Simulation summary

diamond cubic Si (Fd-3m), Te on Si's site next to a vacancy of Si, in its lowest form at each charge by HSE (remark: the spin is unsure) => ΔE$_f$ (q = 0) at a hydrostatic volume change ΔV/V$_0$ = -1.5% -49 meV, ΔE$_f$ (q = 0) at a hydrostatic volume change ΔV/V$_0$ = +1.5% 26 meV, change in defect formation energy at -2% biaxial strain in the (001) plane, most favorable orientation, charge state 0 -172 meV, change in defect formation energy at +2% biaxial strain in the (001) plane, most favorable orientation, charge state 0 -19 meV, E$_{form}$(ε = -1%) − E$_{form}$(ε = 0), uniaxial σ ∥ [110], q = 0, lowest-energy orientation -48 meV, E$_{form}$(ε = +1%) − E$_{form}$(ε = 0), uniaxial σ ∥ [110], q = 0, lowest-energy orientation -13 meV
beta-Ga$_2$O$_3$ (C2/m), Mg-on-Ga substitution adjacent to a Be-on-Ga substitution, lowest-energy configuration for each charge state by HSE (remark: not checked against measurements) => ΔE$_f$ (q = 0) at a hydrostatic volume change ΔV/V$_0$ = -1.5% -1 meV, ΔE$_f$ (q = 0) at a hydrostatic volume change ΔV/V$_0$ = +1.5% -11 meV, E$_{form}$(ε$_{biax}$ = -2%) − E$_{form}$(ε$_{biax}$ = 0), (001) plane, q = 0 -21 meV, E$_{form}$(ε$_{biax}$ = +2%) − E$_{form}$(ε$_{biax}$ = 0), (001) plane, q = 0 -87 meV, ΔE$_f$ (q = 0) at -1% strain under uniaxial stress along [100] -18 meV, ΔE$_f$ (q = 0) at +1% strain under uniaxial stress along [100] 9 meV
monoclinic HfO2 (P21/c), F on O's site next to Lu on Hf's site, in its lowest form at each charge by HSE (remark: the supercell may bias an open shell's anisotropy; not checked against measurements) => change in defect formation energy at -1.5% volumetric strain under hydrostatic deformation, charge state -1, Fermi level at the VBM 150 meV, change in defect formation energy at +1.5% volumetric strain under hydrostatic deformation, charge state -1, Fermi level at the VBM -130 meV, strain-induced shift in formation energy under -2% in-plane biaxial strain on (001), q = -1, E$_F$ = E$_{VBM}$ 268 meV, strain-induced shift in formation energy under +2% in-plane biaxial strain on (001), q = -1, E$_F$ = E$_{VBM}$ -254 meV, formation energy relative to the unstrained crystal at -1% strain under [100] uniaxial stress, charge -1, Fermi energy at the valence band edge 97 meV, formation energy relative to the unstrained crystal at +1% strain under [100] uniaxial stress, charge -1, Fermi energy at the valence band edge -96 meV
diamond-cubic Ge (Fd-3m), vacancy of Ge next to a vacancy of Ge, in its lowest form at each charge by HSE (remark: the spin is unsure) => change in defect formation energy at -1.5% volumetric strain under hydrostatic deformation, charge state -2, Fermi level at the VBM -216 meV, change in defect formation energy at +1.5% volumetric strain under hydrostatic deformation, charge state -2, Fermi level at the VBM 175 meV, formation energy relative to the unstrained crystal at -2% biaxial strain in the (001) plane, most stable orientation, defect charge -2, Fermi energy at the valence band edge -681 meV, formation energy relative to the unstrained crystal at +2% biaxial strain in the (001) plane, most stable orientation, defect charge -2, Fermi energy at the valence band edge -148 meV, strain-induced shift in formation energy for the lowest-energy defect orientation, uniaxial stress along [110], -1% strain, q = -2, E$_F$ = E$_{VBM}$ -264 meV, strain-induced shift in formation energy for the lowest-energy defect orientation, uniaxial stress along [110], +1% strain, q = -2, E$_F$ = E$_{VBM}$ -42 meV
alpha-Al$_2$O$_3$ (R$\bar{3}$c), Zn-on-Al substitution adjacent to a Ca-on-Al substitution, lowest-energy configuration for each charge state by HSE (remark: the pair may not be bound; not checked against measurements) => change in defect formation energy at -1.5% volumetric strain under hydrostatic deformation, charge state -2, Fermi level at the VBM 482 meV, change in defect formation energy at +1.5% volumetric strain under hydrostatic deformation, charge state -2, Fermi level at the VBM -476 meV, strain-induced shift in formation energy under -2% in-plane biaxial strain on (001), q = -2, E$_F$ = E$_{VBM}$ 986 meV, strain-induced shift in formation energy under +2% in-plane biaxial strain on (001), q = -2, E$_F$ = E$_{VBM}$ -1413 meV, strain-induced shift in formation energy for the lowest-energy defect orientation, uniaxial stress along [100], -1% strain, q = -2, E$_F$ = E$_{VBM}$ 150 meV, strain-induced shift in formation energy for the lowest-energy defect orientation, uniaxial stress along [100], +1% strain, q = -2, E$_F$ = E$_{VBM}$ -269 meV